When the ligand transfer F* + HI → I* + HF, which hands I to a top Al atom (originally bonded to 5 F) on (11-20) facet of α-AlF3 (surface unit cell of 1.39 nm²) is calculated with HSE06-D3(BJ)//r2SCAN+rVV10 (remark: r2SCAN+rVV10 missed its lab check on barriers), the activation barrier relative to the adsorbed state is 0.47 eV, the transition-state energy relative to the separated reactants is -0.16 eV and the barrier for the reverse step, starting from the adsorbed products is 0.58 eV.
When a Zn atom (bonded to 5 O; to 4 O without the defect; 2.36 Å from the defect) at interstitial H (charge -1; as a hydroxyl; nearest metals Zn at 2.4 Å, Zn at 2.4 Å, Zn at 2.6 Å, Zn at 2.8 Å and In at 2.9 Å) in amorphous indium zinc oxide with an atomic In:Zn ratio of 1:5 is calculated with r2SCAN (remark: not checked against measurements; a learned potential made the glass; it may ionize in a larger cell; metals trap two of the electrons, and in HSE06 such forms are almost never as stable as charge +1; without the cell's charged background, about 0.2 eV higher per unit of positive charge; with the core hole its sign may differ), the Zn 1s binding energy shift in the initial-state approximation, relative to the Zn mean in the pristine film is -0.06 eV and the initial-state Zn 1s core-level binding energy shift relative to the same atom in the defect-free structure is 0.01 eV.
When Ru(η5-C5H5)2 adsorbed on clean W(110) (non-dissociative adsorption, θ = 0.88 nm⁻²) is calculated with rev-vdW-DF2 (remark: the same calculation in r2SCAN+rVV10 missed its lab check; partly dissociated, with a bond stretched by over 18%), the adsorption energy, defined as E(adsorbate/surface) − E(surface) − E(free adsorbate) is -3.69 eV.
We ran HSE06 on a single H trapped at an O vacancy in amorphous In–Si–O with an In:Si cation ratio of 5:1 (site neighbors: 2 × In and 1 × Si, 5-site mean, Fermi level: CBM, references: ½O2, ½H2) (remark: a learned potential made the glass; not checked against measurements; some of its traps are shallow in r2SCAN, and may ionise in a larger cell; at some sites another trap is over 1 eV lower) and found that its E_f (q = -1) is 5.42 eV.
We ran r2SCAN with a full core hole on an O atom (neighbours Zn at 1.92 Å (which has 4 O), Zn at 1.94 Å (4 O), In at 2.09 Å (5 O), Zn at 2.10 Å (5 O)) in amorphous indium zinc oxide with an atomic In:Zn ratio of 1:2 (no defects, quench #4, broadening = 1 eV, energy calibrated to expt. ZnO peak) (remark: not checked against measurements; a learned potential made the glass) and found that its peak absorption cross section at the oxygen K edge (1st peak out of 2) is 1.14 Mb and its oxygen K-edge photoabsorption cross section at peak 2 of 2 is 0.67 Mb.
We ran rev-vdW-DF2 on the transition state for diffusion of N into the Si/Ti-terminated TiSi(210) surface (axes b < c < a, the most weakly bound atom of an adsorbed layer of 10.3 N atoms/nm² (10 per cell), with the others left on the surface, between its most stable site on the surface and that up to 2.15 Å deep) (remark: the layer reconstructs the surface, and other reconstructions may be lower) and found that its lower of the two N vibrational frequencies perpendicular to the path (host atoms fixed) is 524 cm⁻¹ and its vibrational wavenumber of N in the frozen host (upper of two modes normal to the path) is 667 cm⁻¹.
When ZrCl4 on α-quartz SiO2(0001) with a surface F density of 9.7 nm⁻² (non-dissociative adsorption, θ = 0.70 nm⁻²) is calculated with RPBE-D3//r2SCAN+rVV10 (remark: not checked against measurements), the adsorption energy, defined as E(adsorbate/surface) − E(surface) − E(free adsorbate) is -0.30 eV.
We ran r2SCAN on H at an interstitial site in amorphous In-Sc oxide (In:Sc = 5:1 at. ratio) (charge +1, H bonded to an O whose neighbours are Sc at 2.13 Å, Sc at 2.14 Å, In at 2.39 Å, next O at 1.92 Å from the H) (remark: a learned potential made the glass; this method's wavenumbers just missed their lab check) and found that its harmonic O-H stretching frequency is 3413 cm⁻¹, its bond length d(O-H) is 0.980 Å and its q_Bader(H) is 0.59 e.
When perovskite KTaO3 with 6 Nb for Ta in 8 formula units (one quasi-random cell, stress-free, space group Cm, pseudocubic axes a ≤ b ≤ c, single domain at 0 K and fixed strain) is calculated with LDA (remark: the same calculation in r2SCAN+rVV10 missed its lab check; seems to include a switch that may be irreversible; the cell is polar, so this may be a frozen ferroelectric's response; one mode may be slightly unstable; the soft mode is very sensitive to the pseudopotentials), the secant permittivity along b between ±1 MV/cm is 229, the electric-field-induced polarisation at 1 MV/cm along the stiffer of +b and −b is 7.55 μC cm⁻², the ESD at 1 MV/cm along b (stiffer bias polarity) is 3.20 J/cm³, the field-induced polarization at 1 MV/cm along b in the softer sense is 32.79 μC cm⁻² and the ESD at 1 MV/cm along b (softer bias polarity) is 2.87 J/cm³.
We ran r2SCAN+rVV10//rev-vdW-DF2 on the reaction ScCp3(g) + 1/2 Si3H8(g) → ScSi(s) + 1/2 cyclo[CH(SiH3)CHCHCHCH](g) + 5/2 CpH(g) (remark: this method missed its lab check, putting depositions too far uphill) and found that its ΔE_rxn (electronic) is 1.59 eV, its Gibbs reaction energy at 200 °C, all gases at 1 bar each is 0.55 eV, its Gibbs reaction energy at 300 °C, all gases at 1 bar each is 0.32 eV and its Gibbs reaction energy at 400 °C, all gases at 1 bar each is 0.11 eV.
We ran r2SCAN+rVV10 on a Mn adatom on Ir(100) and found that its nearest-neighbour distance to Ir at the preferred adsorption site is 2.60 Å, its elevation above the unadsorbed surface's outermost atom at the energetically lowest site is 1.77 Å, its Bader charge at the most stable site is 0.86 e and its magnitude of the adatom's Hirshfeld magnetic moment (spin only) at the lowest-energy site is 4.41 μ_B.
When Na-for-Ta substitution in amorphous Ta50Si20N30 (site-averaged) is calculated with PBEsol on r2SCAN geometries (remark: not checked against measurements; a learned potential made the glass; only 2 sites gave a value; sites were chosen for an easy hop of the host's atom), the binding energy of the solute–V_Ta pair at neighbouring sites (positive = bound) is 0.32 eV.
When an O atom (bonded to 2 In and 2 Ga; 2.85 Å from the defect) at an O vacancy holding two H (charge 0; as two H on metals; the missing O was bonded to 1 In and 2 Ga; nearest metals Ga at 1.9 Å, Ga at 2.0 Å, In at 2.5 Å, In at 3.1 Å and In at 3.3 Å) in amorphous In-Ga oxide (In:Ga = 2:1) is calculated with HSE06 on r2SCAN geometries (remark: such values missed their lab check; a learned potential made the glass), the C_Q(¹⁷O) is -2.66 MHz.
When Si2H6(ads) → SiH3SiH2(ads) + H(ads) on WSi2(112) (tetragonal, Si termination, O precoverage 12.9 nm⁻²) (1.24 nm² surface supercell) is calculated with optB88-vdW//rev-vdW-DF2 (remark: the same calculation in rev-vdW-DF2 missed its lab check on clean surfaces' barriers; the surface itself rearranges; may include a further rebuilding of the surface), the transition-state energy relative to the adsorbed reactant is 1.39 eV, the reverse barrier height, E_b,rev, from products at infinite separation on the surface is 1.54 eV and the TS energy vs. gas-phase reactant is 0.66 eV.
We ran RPBE//r2SCAN+rVV10 on the reaction O-H* + O-Zr(NMe2)3* → (O)2Zr(NMe2)2* + HNMe2 (later ligand exchange; following O-H* + Zr(NMe2)4 → O-Zr(NMe2)3* + HNMe2; the grafted Zr is bonded to two O of the surface) on monoclinic HfO2(-111) ALD starting surface with 2.3 terminal hydroxyls and 2.3 bridging hydroxyls (OH) per nm² (surface cell area 1.31 nm²) (remark: r2SCAN+rVV10 missed its lab check on barriers; other bonds change too) and found that its ΔE‡_rev (adsorbed products) is 1.18 eV.
We ran r2SCAN on Cd substituting for Al (Cd_Al) in yttrium aluminum nitride (YAl3N4) (Cm) (alloy with ordered site occupancy, 2a crystallographic site with 4 adjacent nitrogen atoms, 1.96 Å away on average) and found that its N_unpaired (q = 0) is 1 and its N_unpaired (q = -1) is 0.0.